Simulation summary

crystal & space group & case & method & remark & result \\
\hline
oxygen interstitial defect in a-In-Ga-O, In/Ga = 2/1 & - & site giving a peroxo group in the 0 state, bound through one O to two In at 2.15 and 2.15 Å and through the other to Ga at 1.93 Å and In at 2.30 Å, E$_{F}$ at the CB edge, μ_O taken from ½O$_{2}$ & r2SCAN & a learned potential made the glass; not checked against measurements, and a related check on crystals missed; a single hole may be bound too weakly; one site in one model & formation energy in charge state -1 0.95 eV \\
3C-SiC & F$\bar{4}$3m & native C interstitial ($\mathrm{C_{i}}$), 3C polytype, charge 0, spin 1, about D2d symmetry, nucleus: Si with 4 C at 1.87 to 1.89 Å, 7.33 Å from the atom with the most spin, mean of 8 alike & HSE06 & the isotropic part lacks core polarization & isotropic hyperfine constant a(²⁹Si) -3.52 MHz; ²⁹Si dipolar hyperfine coupling T (A∥ = a$_{iso}$ + 2T) -0.07 MHz \\
C & Fd-3m & interstitial C next to interstitial H, charge -1, Cs symmetry, local vibrational mode: the highest of 7 found about its light atoms, mainly a stretch of C-H & RPBE at r2SCAN's lattice & - & harmonic frequency 3708 cm⁻¹ \\
gaseous thd⁻ & - & singlet, anion of: the neutral radical of the 2,2,6,6-tetramethyl-3,5-heptanedionato ligand & ωB97X-D3(BJ) & - & Hirshfeld q$_{min}$(CH$_{3}$) -0.04 e; most positive Hirshfeld charge on a single CH$_{3}$ group -0.02 e; least positive Hirshfeld partial charge on a single carbon atom bearing no hydrogen -0.08 e; max. Hirshfeld charge per C atom bearing no H 0.07 e; least positive oxygen partial atomic charge (Hirshfeld) -0.34 e; Hirshfeld charge of the most positive oxygen atom -0.32 e \\
saddle point for the gas-phase AlH(CH$_{3}$)$_{2}$ + SiH$_{2}$Cl$_{2}$ → AlH(CH$_{3}$)Cl + SiH$_{2}$ClCH$_{3}$ ligand-exchange reaction & - & singlet reaction channel & ωB97X-D3(BJ) & - & absolute frequency of the imaginary mode 173 cm⁻¹; Al···Si separation in the additional bonding contact between the reactants 2.81 angstrom; Mayer bond order for the additional inter-reactant Al-Si bond 0.16; Hirshfeld partial charge summed over the first reactant's atoms 0.08 e \\
adsorbate-free Ru (0001) facet & - & F atom (in F5Mo; bonded to Mo) of the adsorbed product of the step MoF6 → MoF5* + F*, adsorbed at an areal density of 0.99/nm² & RPBE ΔSCF on r2SCAN+rVV10 geometries & not checked against measurements; the product may have lower forms & ΔBE(F 1s) vs. F bonded to Mo in MoF$_{6}$(g) (adsorbate-free surface work function Φ added) -4.09 eV \\
the gas-phase reaction Hf(CH3)2Cp2 + HOSiH2OSiH2OH → Hf(OSiH2OSiH2OH)(CH3)2Cp + CpH & - & second reactant: a molecular model of a pair of neighbouring silanols; surface modeled: silica & ωB97M-V//ωB97X-D3(BJ) & another of the model's groups binds in the highest saddle, which may lie too low & Eckart transmission coefficient for the highest-energy transition state at 100 °C 2.4; Eckart transmission coefficient for the highest-energy transition state at 200 °C 1.7; Eckart transmission coefficient for the highest-energy transition state at 300 °C 1.4; Eckart transmission coefficient for the highest-energy transition state at 400 °C 1.3 \\
bare (110) face of tungsten & - & reaction CH3S* → CH3* + S* at a full inhibitor layer of methanethiol (bound by MeSH → CH3S* + ½ H2; 8.1 per nm²), 1.48 nm² supercell & optB88-vdW//r2SCAN+rVV10 & r2SCAN+rVV10 missed its lab check on layers' densities and losses; a higher saddle may lie on the way; other bonds change too & kinetic barrier 0.92 eV \\
cubic Mo & Im$\bar{3}$m & F hopping between interstitial positions, F in 5-fold Mo coordination at the rate-determining saddle point for three-dimensional diffusion & r2SCAN & rough, from a coarse k-mesh & relaxation volume 11.4 Å³ \\
cation-deficient wurtzite GaN with 2.08% of cation sites vacant to compensate Zr on 6.25% of cation sites & - & cell relaxed to zero stress, single Ga$_{44}$Zr$_{3}$N$_{48}$ SQS, all units switched together via the layered hexagonal phase & r2SCAN+rVV10 & this method missed its lab check; real films switch at far lower fields & ideal coercive field from the steepest point of the switching energy profile, forward 31.6 MV/cm; E$_{c}$,int from the path's maximum slope, backward direction 31.7 MV/cm \\
reaction 28 TiAl(s) + Ti(N(CH3)2)2Cl2(g) → 14 TiAl2(s) + TiCl2(s) + 2 Ti2N(s) + 6 TiH2(s) + 4 TiC(s) & - & - & rev-vdW-DF2 & this method missed its lab check, putting depositions too far uphill & ΔE$_{rxn}$ (electronic) -18.62 eV; reaction free energy ΔG(T = 200 °C, p$_{i}$ = 1 bar for each gas) -17.12 eV; reaction free energy ΔG(T = 300 °C, p$_{i}$ = 1 bar for each gas) -16.60 eV; reaction free energy ΔG(T = 400 °C, p$_{i}$ = 1 bar for each gas) -16.11 eV \\
bixbyite Y$_{2}$O$_{3}$ & - & interstitial H atom ($\mathrm{H_{i}}$), growth conditions chosen to minimise the dopant's formation energy, H chemical potential -0.71 eV referenced to the element & r2SCAN with HSE06 band edges & a lower state may be missing; not checked against measurements & ΔE$_{f}$(q = +1) with the Fermi energy at the VBM -1.99 eV; ΔE$_{f}$(q = -1) with the Fermi energy at the VBM 4.76 eV; defect formation energy with E$_{F}$ halfway between the VBM and CBM 0.83 eV \\
wurtzite GaN & P63mc & Si on Ga's site, with the pure elements as reservoirs & rev-vdW-DF2 with HSE06 band edges & not checked against measurements & defect formation energy with E$_{F}$ halfway between the VBM and CBM -1.77 eV; favoured charge state with the Fermi energy at the middle of the band gap 1 e \\
alpha-cristobalite SiO$_{2}$ (101) surface, single silanol coverage 4.9 /nm² & - & reaction O-Mo(NMe2)3* → O-MoH(NMe2)2* + MeN=CH2 (β-hydride elimination; following O-H* + Mo(NMe2)4 → O-Mo(NMe2)3* + HNMe2; the grafted Mo is bonded to one O of the surface), 1.63 nm² surface cell & ωB97M-V//r2SCAN+rVV10 & not checked against measurements & activation energy barrier (E$_{a}$) 1.19 eV; energy barrier of the reverse surface reaction, from adsorbed products 0.18 eV \\
zinc-blende GaSb & - & Y dopant on a Ga site (YGa) & r2SCAN+rVV10 & - & QTAIM charge of the Y atom with the defect in the 0 charge state 1.67 e \\
surface reaction cyclo[C(CH$_{3}$)CH$_{2}$CH$_{2}$CH$_{2}$CH$_{2}$](ads) → cyclo[C(CH$_{3}$)CH$_{2}$CH$_{2}$CH$_{2}$CH](ads) + H(ads) on PtSi(011) (Si termination, b < a < c setting) & - & - & harmonic transition-state theory on rev-vdW-DF2 & this method missed its lab check on barriers & log10 of the forward rate coefficient in s⁻¹ at 200 °C 1.9; log10 of the forward rate coefficient in s⁻¹ at 300 °C 3.9; log10 of the forward rate coefficient in s⁻¹ at 400 °C 5.3; log10 of the reverse rate constant in s⁻¹ at 300 °C, per site at unit coverages 0.9 \\